Computed values

## interstitial H near the interface of SiO2 on Si0.5Ge0.5(001) strained to Si, 1.1 Å into the amorphous SiO2 from interface 2, bonded to 2 Si at charge +1, bonded to 1 Si at charge -1
HSE06 results
remark: one site in one model; its rebonding leaves an atom further out short of a bond; its depth differs with its charge; this method missed its lab check
E(+1/0) − EV, with EV of Si0.5Ge0.5: 0.17 eV
Ec − E(+1/0), Si0.5Ge0.5: 0.57 eV
trap energy ET − EV for the +1/0 transition, with respect to the a-SiO2 valence band: 4.78 eV
thermodynamic transition level (+1/0), energy below the conduction band minimum of amorphous SiO2: 2.70 eV
E(0/-1) − EV, with EV of Si0.5Ge0.5: 0.27 eV
Ec − E(0/-1), Si0.5Ge0.5: 0.47 eV

## Si vacancy with added 3 H near the interface of pseudomorphic Si0.5Ge0.5 on Si(001), 3.4 angstroms inside the silicon from interface 1
HISS results
remark: one site in one model; one charge is only metastable; the same calculation in HSE06 missed its lab check
E(+1/0) − EV, with EV of Si0.5Ge0.5: -0.25 eV